DFT results

According to HSE06 on r2SCAN geometries, phosphorus-doped R3m InGaZnO4 with a dopant concentration of 1.4×10²¹ cm⁻³ (11.1% of the indium sites) (ordered uncharged dopants of point symmetry m, crystal with separate gallium and zinc layers, r2SCAN-optimized lattice of the undoped material, spin-orbit effects ignored) (remark: not checked against measurements; another form is close in energy, and other methods may prefer it) has a calculated average energy of the P s in-gap band measured from the valence-band maximum of 1.53 eV, a calculated P s gap-state band bottom, measured from the valence-band maximum of 1.51 eV, a calculated upper limit of the P s impurity level in the bandgap, referenced to the VBM of 1.57 eV, an occupation of the in-gap P s state of 100 % and a fraction of the P s level in the band gap residing on P of 36 %.